First-principles data

Q: What does DD-r2SCAN give for the Co(Al) defect in AlN (spin-polarized, total moment 3 μB at charge state -1 and 2 μB at charge state -2) (remark: a real capture probably passes through an excited state; such barriers missed their lab check, and real ones can be far lower)?
A: The classical electron trapping barrier from configuration-coordinate potential energy curves, defect charge -1 before capture is 0.02 eV and the non-radiative electron-capture barrier by Marcus theory, starting from charge state -1 is 0.02 eV.

Q: What does HSE06 give for the Cᵢ defect in β-SiC (spin-polarized, total moment 1 μB at charge state +1 and 2 μB at charge state 0) (remark: the spin is unsure; from an extrapolated curve; such barriers missed their lab check, and real ones can be far lower)?
A: The classical hole capture barrier at charge 0 from the configuration coordinate diagram is 0.78 eV.

Q: What does HSE06 give for the F(O)–Hᵢ complex in ZnO (spin-polarized, total moment 1 μB at charge state +1 and 0 μB at charge state 0) (remark: one charge is never the lowest (negative U); the pair isn't bound at some charges; one vibration describes it poorly; such barriers missed their lab check, and real ones can be far lower)?
A: The classical electron trapping barrier from configuration-coordinate potential energy curves, defect charge +1 before capture is 0.01 eV, the non-radiative electron-capture barrier by Marcus theory, starting from charge state +1 is 0.01 eV and the Marcus-theory energy barrier to hole capture, initial charge 0 is 0.00 eV.

Q: What does HISS give for the Mg(Zr) defect in monoclinic ZrO₂ [P2₁/c, #14] (spin-polarized, total moment 1 μB at charge state +1 and 0 μB at charge state 0) (remark: the same atoms are lower as another defect; the carrier changes its orbital on the way; such barriers missed their lab check, and real ones can be far lower)?
A: The classical electron trapping barrier from configuration-coordinate potential energy curves, defect charge +1 before capture is 1.74 eV and the non-radiative electron-capture barrier by Marcus theory, starting from charge state +1 is 1.84 eV.

Task: estimate the HISS result for the Ni(Ti) defect in anatase (TiO₂) (spin-polarized, total moment 2 μB at charge state +2 and 1 μB at charge state +1) (remark: the same atoms are lower as another defect; from an extrapolated curve; such barriers missed their lab check, and real ones can be far lower).
Answer: classical electron trapping barrier from configuration-coordinate potential energy curves, defect charge +2 before capture 0.82 eV

Task: estimate the HISS result for the N(S) defect in molybdenite (MoS₂) [P6₃/mmc, #194] (spin-polarized, total moment 1 μB at charge state 0 and 0 μB at charge state -1) (remark: from an extrapolated curve; such barriers missed their lab check, and real ones can be far lower).
Answer: classical electron trapping barrier from configuration-coordinate potential energy curves, defect charge 0 before capture 2.05 eV and classical hole capture barrier at charge -1 from the configuration coordinate diagram 0.39 eV

Q: What does HSE06 give for the Mg(Si)–P(Si) complex in α-quartz SiO₂ [P3₂21, #154] (spin-polarized, total moment 1 μB at charge state 0 and 0 μB at charge state -1) (remark: such barriers missed their lab check, and real ones can be far lower)?
A: The classical hole capture barrier at charge -1 from the configuration coordinate diagram is 1.00 eV and the Marcus-theory energy barrier to hole capture, initial charge -1 is 0.26 eV.

Task: estimate the HSE06 result for the As(Al) defect in alpha-Al₂O₃ [R-3c, #167] (spin-polarized, total moment 0 μB at charge state +2 and 1 μB at charge state +1) (remark: one charge is never the lowest (negative U); from an extrapolated curve; such barriers missed their lab check, and real ones can be far lower).
Answer: classical electron trapping barrier from configuration-coordinate potential energy curves, defect charge +2 before capture 0.54 eV

Task: estimate the HISS result for the Ir(Sn) defect in rutile SnO₂ [P4₂/mnm, #136] (spin-polarized, total moment 1 μB at charge state +2 and 2 μB at charge state +1) (remark: such barriers missed their lab check, and real ones can be far lower).
Answer: classical electron trapping barrier from configuration-coordinate potential energy curves, defect charge +2 before capture 1.68 eV, non-radiative electron-capture barrier by Marcus theory, starting from charge state +2 2.22 eV, classical hole capture barrier at charge +1 from the configuration coordinate diagram 0.03 eV and Marcus-theory energy barrier to hole capture, initial charge +1 0.04 eV

Task: estimate the HISS result for Co on Ti's site in tetragonal SrTiO3 [I4/mcm] (net spin 2 μB at charge +1 and 1 μB at charge 0) (remark: the same atoms are lower as another defect; the spin is unsure; depends on the cell's size; may include a distortion of the host itself; from an extrapolated curve; such barriers missed their lab check, and real ones can be far lower).
Answer: classical electron trapping barrier from configuration-coordinate potential energy curves, defect charge +1 before capture 2.18 eV

Task: estimate the r²SCAN result for the P(Ge)–P(Ge) complex in Ge (spin-polarized, total moment 0 μB at charge state +2 and 1 μB at charge state +1) (remark: the pair isn't bound at some charges; one charge would lose its carrier to a band; the carrier changes its orbital on the way; from an extrapolated curve; such barriers missed their lab check, and real ones can be far lower).
Answer: classical electron trapping barrier from configuration-coordinate potential energy curves, defect charge +2 before capture 0.04 eV, non-radiative electron-capture barrier by Marcus theory, starting from charge state +2 0.02 eV, classical hole capture barrier at charge +1 from the configuration coordinate diagram 0.09 eV and Marcus-theory energy barrier to hole capture, initial charge +1 0.08 eV

Q: What does r²SCAN give for Ta on Hf's site next to interstitial H in HfZrO4 [Pc] (net spin 1 μB at charge +1 and 0 μB at charge 0, in a metastable form at charge +1) (remark: one charge is never the lowest (negative U); one vibration describes it poorly; from an extrapolated curve; such barriers missed their lab check, and real ones can be far lower)?
A: The classical electron trapping barrier from configuration-coordinate potential energy curves, defect charge +1 before capture is 0.15 eV and the non-radiative electron-capture barrier by Marcus theory, starting from charge state +1 is 0.00 eV.

Task: estimate the HSE06 result for the Ga(Zn)–V(Zn) complex in InGaZnO₄ [P2/m, #10] (ordered-cation model, N↑ − N↓ equivalent to 1 μB at q = 0 and 0 μB at q = -1) (remark: one charge is never the lowest (negative U); the carrier changes its orbital on the way; from an extrapolated curve; such barriers missed their lab check, and real ones can be far lower).
Answer: classical hole capture barrier at charge -1 from the configuration coordinate diagram 0.00 eV

Q: What does DD-r2SCAN give for the Hᵢ defect in GaP (spin magnetic moments of 1 and 0 μB in charge states 0 and -1, respectively, metastable in charge state -1) (remark: one charge is never the lowest (negative U); from an extrapolated curve; such barriers missed their lab check, and real ones can be far lower)?
A: The classical electron trapping barrier from configuration-coordinate potential energy curves, defect charge 0 before capture is 0.25 eV.

Task: estimate the HISS result for Sn on Si's site next to Zn on Si's site in diamond cubic Si [Fd-3m] (net spin 1 μB at charge -1 and 0 μB at charge -2) (remark: from an extrapolated curve; such barriers missed their lab check, and real ones can be far lower).
Answer: classical hole capture barrier at charge -2 from the configuration coordinate diagram 2.48 eV

Task: estimate the HISS result for the C(O)–Si(Hf) complex in monoclinic HfO₂ (O site, CN = 4 (Hf), d_avg = 2.20 Å, M = 0 μB (q = +2), 1 μB (q = +1), metastable at q = +2) (remark: it has rearranged away from the named sites; one charge is never the lowest (negative U); the host also self-traps holes; such barriers missed their lab check, and real ones can be far lower).
Answer: classical hole capture barrier at charge +1 from the configuration coordinate diagram 0.47 eV and Marcus-theory energy barrier to hole capture, initial charge +1 0.44 eV